We ran PBEsol on AuCuSn₂ (space group Pmma, #51) and found that its formation energy is -0.13 eV per atom.